{"compound": "Zr4GaSiC2", "space_group": "P-6m2", "system": "(10-10) in-plane biaxial strain of +2.4%", "method": "PBEsol", "cell volume per atom [Å^3/atom]": 16.8}
{"compound": "Ir7Sn", "space_group": "Fm-3m", "system": "+2.4% axial strain along [110] at fixed cross-section", "method": "HSE12", "calculated energy band gap [eV]": 0.00}
{"compound": "Mg5ZnSe3Te3", "space_group": "P3m1", "system": "+0.75% biaxial strain in the (11-20) plane", "method": "PBEsol", "directionally averaged hole effective mass (harmonic mean) [m_0]": 0.385, "energy difference ΔE with respect to the unstrained lattice [meV atom⁻¹]": 0.616, "average of the two in-plane principal stresses (tension taken as positive) [GPa]": 0.481}
{"compound": "GaBP2", "space_group": "R3m", "method": "revTPSS", "E_f [eV/atom]": -0.13}